- hydroxylated α-Al2O3(0001) termination with 15.3 μ-OH/nm², Al atom (in C4H10AlO4; bonded to 2 O, and to 3 O of the surface) of the adsorbed product of the step O-AlMe(OiPr)* + O3 → O-Al(OiPr)(OOOMe)* (earlier: AlMe2(OiPr) monomer binds at O-H and loses Me as CH4), θ = 0.73 nm⁻²: r2SCAN ΔSCF on r2SCAN+rVV10 geometries (remark: its lab check passed, but had no case like this; its calibration, in a metal, may not carry over; the product may have lower forms) Al 2p3/2 BE (vs. E_vac of the adsorbate-free surface, one-point calibration to experiment) 77.85 eV